DFT results

dissociative electron capture by gaseous HfF₄(PH₃) to give HfF₃(PH₃) + F⁻ by B2GP-PLYP-D3(BJ)//ωB97X-D3(BJ) (remark: not checked against measurements) -> reaction threshold energy from thermochemistry at 0 K 3.64 eV
SiO₂ (amorphous), reaction Si-O + NH3 → Si-NH2 + H-O of one molecule with one Si-O bond, one representative site, d(Si–O) = 1.63 Å, ∠Si–O–Si = 125°, attacked Si bound to 4 O, leaving O to 2 Si by r²SCAN+rVV10 (remark: barely checked against measurements; a learned potential made the glass; probably about 0.2 eV too low, to judge by coupled cluster on molecules) -> barrier height ΔE‡ relative to the infinitely separated molecule and glass 1.77 eV, ΔE‡ relative to the molecule's lowest minimum beside the bond 2.09 eV
MoP in P6̄m2 by PBEsol + Boltzmann transport with electron-phonon scattering (remark: the same calculation in r2SCAN missed its lab check on Hall coefficients for a constant mean free path) -> ordinary R_H at 295 K (H ∥ a, low-field limit, negative if electron-like) 0.995 ×10⁻¹⁰ m³/C, normal Hall coefficient at 295 K in a weak magnetic field parallel to c (negative for n-type conduction) -3.57 ×10⁻¹⁰ m³/C, low-field ordinary Hall constant at 295 K, averaged over field directions (positive if hole-like) -0.527 ×10⁻¹⁰ m³/C, Hall mobility μ_H limited by electron-phonon scattering (T = 295 K, from orientationally averaged quantities) 5.3 cm² V⁻¹ s⁻¹
gas-phase abstraction Ru(CH3)Cp(CO)2 + OH → Ru(CH2)Cp(CO)2 + H2O by ωB97M-V//ωB97X-D3(BJ) (remark: this method missed its lab check on transition metals' reaction enthalpies) -> Δ_rH(298 K) -73.7 kJ mol⁻¹, ΔG_r at 1 bar and 100 °C -81.7 kJ mol⁻¹, ΔG_r at 1 bar and 200 °C -83.9 kJ mol⁻¹, ΔG_r at 1 bar and 300 °C -86.2 kJ mol⁻¹, ΔG_r at 1 bar and 400 °C -88.5 kJ mol⁻¹
amorphous mixed oxide of indium, gallium and zinc in the atomic proportions 2:1:1, O atom (of a hydroxyl; neighbours Zn at 1.97 Å (which has 4 O), Zn at 2.02 Å (4 O), In at 2.24 Å (6 O); H at 1.006 Å; 1.01 Å from the defect) at interstitial H (charge +1; as a hydroxyl; nearest metals Zn at 2.2 Å, Ga at 2.4 Å, Zn at 2.4 Å, In at 2.6 Å and In at 2.8 Å), smeared by 1 eV, energy axis anchored to the peak position measured for ZnO by LAK with a full core hole on r²SCAN geometries (remark: such values missed their lab check; a learned potential made the glass) -> photon energy at which the O K-edge absorption cross section first reaches 0.25 Mb 534.03 eV, absorption-weighted mean photon energy ⟨E⟩ at the O K edge from 528 to 548 eV 539.42 eV, O K-edge NEXAFS peak energy (sole peak) 539.3 eV
amorphous Ta2O5 with 4.7 OH per nm², reaction O-H* + Hf(MeCp)2Me2 → O-Hf(MeCp)Me2* + MeCpH (Hf(MeCp)2Me2 = dimethylbis(methylcyclopentadienyl)hafnium), 1.27 nm² cell, gas at 10 Pa by transition-state theory on HSE06-D3(BJ)//r²SCAN+rVV10 (remark: r2SCAN+rVV10 missed its lab check on sticking probabilities; one patch of a glass that a learned potential made; the slab has a lower form; with estimated vibrations) -> log10 of the surface reaction rate constant relative to the adsorbed state, k in s⁻¹, T = 250 °C -1.2
O⁻ formation from gaseous TaOI₂ by electron-induced ion-pair dissociation, leaving TaI₂⁺ by CCSD(T)//ωB97X-D3(BJ) (remark: not checked against measurements) -> reaction threshold energy from thermochemistry at 0 K 14.18 eV
[GeF₅(H₂O)]⁻(aq) → [GeF₅]⁻(aq) step (octahedral → TBP, both in the singlet state), mass-balanced with liquid-phase water by PBE0-D3(BJ)/SMD//B3LYP-D4 with no outer waters (remark: not checked against measurements) -> standard ΔG at 25 °C 11.3 kJ mol⁻¹
C solute at the CSL-matched Mo(110)‖Ti(0001) interface, solute coverage 1 atom per 1.05 nm², 15:14 coincidence cell, 0.4° rotation, Ti strained 1.4% and -0.6% by DFT-r2SCAN (remark: this method missed its lab check; an idealized interface, with no sites tried inside the Ti; the partner has distorted; the host has moments that may be an artifact) -> free-surface minus interface segregation energy per solute atom (Rice-Wang, negative = embrittling), with the solute on the Mo fracture surface 1.17 eV, areal change in interface separation energy caused by the solute, solute left on the Mo surface 0.18 J/m2
gas-phase dissociation SiMe(OMe)3 → Si(OMe)3 + CH3 by r²SCAN-D4//ωB97X-D3(BJ) (remark: not checked against measurements) -> BDE at 0 K 3.80 eV
gaseous AlOCl2⁺, singlet, rearranged, cation of: dichlorooxoaluminium by ωB97X-D3(BJ) -> E_ZPE 0.170 eV
AsH₃/fluorinated m-ZrO₂(1̄11) (18.0 F nm⁻²), adsorbed as the whole molecule, 0.75 per square nanometre by ωB97M-V//r²SCAN+rVV10 (remark: not checked against measurements; the surface is metastable, as it has a lower form; a bond of the surface opens) -> E_ads (negative for stable adsorption) -0.54 eV
gas-phase reaction SiH3(SiMe3) → SiH3 + SiMe3 by a collision-limit estimate on CCSD(T)//PBE0-D3(BJ) (remark: not checked against measurements) -> common logarithm of an upper bound on the high-pressure-limit rate constant in s⁻¹ at 200 °C -17.5, common logarithm of an upper bound on the high-pressure-limit rate constant in s⁻¹ at 300 °C -11.2, common logarithm of an upper bound on the high-pressure-limit rate constant in s⁻¹ at 400 °C -6.9
Rh in Fm3̄m, chlorine interstitial at an edge dislocation with Burgers vector b = 1/2⟨110⟩, slip vector 1/2⟨110⟩ on (111), line sense along ⟨112⟩, one defect per 9.3 Å of dislocation length by DFT-PBEsol -> nearest-neighbor distance of Cl at the dislocation core 2.25 Å, Löwdin charge on Cl at the dislocation core 0.21 e, core-centre distance of the minimum-energy site 1.2 Å, excess Voronoi volume of its most stable site in the clean dislocation core 3.8 %
decomposition of adsorbed Co(CH₃NC(CH₂)NCH₃) to an adsorbed Co atom and adsorbed CH₃NC(CH₂)NCH₃ on the Si-terminated (111) surface of CoSi₂ by harmonic transition-state theory on r²SCAN+rVV10//rev-vdW-DF2 (remark: the same calculation in rev-vdW-DF2 missed its lab check on barriers; no saddle was found on the path) -> log10(k_1/s⁻¹), forward step, T = 200 °C 12.5, log10(k_1/s⁻¹), forward step, T = 300 °C 12.7, log10(k_1/s⁻¹), forward step, T = 400 °C 12.8, base-10 logarithm of the per-site reverse rate constant in s⁻¹ at 300 °C and unit coverages 8.0
amorphous InGaZnO4 of low density (5.53 g/cm³) by DFT-r2SCAN (remark: a learned potential made the glass) -> population of 2-fold O sites as a share of all O 1 %, population of 3-fold O sites as a share of all O 56 %, population of 4-fold O sites as a share of all O 43 %, population of 5-fold O sites as a share of all O 0 %
the gas-phase reaction SnCl3(OSiH3) → SnCl2(OSiH3) + Cl by ωB97M(2)//PBE0-D3(BJ) -> bond dissociation enthalpy at 298 K 356.3 kJ mol⁻¹
gas-phase reaction Sn(iBu)4 → SnH(iBu)3 + Me2C=CH2 by r²SCAN-D4//PBE0-D3(BJ) (remark: not checked against measurements) -> one-step enthalpy of the transition state relative to the reactants at 298 K 265.7 kJ mol⁻¹
interstitial O solute at the asymmetric 53° boundary with planes (12 -10 -2 3) and (-4 -6 10 13) in hcp Ru, MLFF-screened site, rank 2 out of 161 counting from the most stable, areal solute concentration 0.77 atoms/nm² by PBEsol + Landauer transport (remark: the same calculation in r2SCAN missed its lab check on pure metals' clean boundaries) -> change in specific resistance relative to the clean grain boundary 0.013 fΩ m², ASR (area-specific resistance) 0.800 fΩ m², mean reflection probability, electrons incident from (12 -10 -2 3) grain 52.2 %, mean reflection probability, electrons incident from (-4 -6 10 13) grain 59.4 %, ballistic Landauer conductance per unit area 0.6973 ×10¹⁵ S/m²
short-circuited CoSi₂(001)/Hf₀.₅Zr₀.₅O₂(001)/CoSi₂(001) capacitor with a ferroelectric Pca2_1 film and Si-terminated electrodes, 8 cation planes across the film, ordered alloy configuration, misfit taken up by straining the fluorite-type CoSi₂, abrupt single-domain approximation, P measured from cubic fluorite by self-consistent HSE06 on r²SCAN+rVV10 geometries (remark: not checked against measurements; the electrode is strained by up to 5.1%; a hybrid is unreliable in the metal) -> internal electric field along the film normal (positive along the polarization) -0.6 MV/cm
gas-phase reaction Ta(CH3)3Cl2 → Ta(CH2)(CH3)Cl2 + CH4 by r²SCAN-D4//PBE0-D3(BJ) (remark: not checked against measurements) -> Δ_rH(298 K) 63.1 kJ mol⁻¹
1T-HfS2 in P-3m1, Ge on S's site by DD-RSH-CAM -> ε(0/−) − E_v 1.53 eV, E_c − ε(0/−) 0.51 eV
substoichiometric polar Pca2_1 Hf₀.₂₅Zr₀.₇₅O₂ with uncompensated oxygen vacancies occupying 4.69% of the O sublattice, σ = 0, Zr₂₄Hf₈O₆₁ SQS (one configuration), monodomain, direction 1 = longest axis, direction 3 = +P defined from the fluorite structure by DFT-HSE06 (remark: not checked against measurements) -> elastic stiffness constant C44 91 GPa, elastic stiffness constant C55 86 GPa, elastic stiffness constant C66 126 GPa
one Re adatom on freestanding monolayer h-BN with a ring vacancy of six atoms, as-landed position, N_sheet = 66 with PBC by r²SCAN+rVV10 -> absolute HOMO level on the vacuum scale, atom side -5.16 eV, lowest unoccupied molecular orbital (LUMO) energy with respect to the vacuum on the atom's side of the sheet -3.63 eV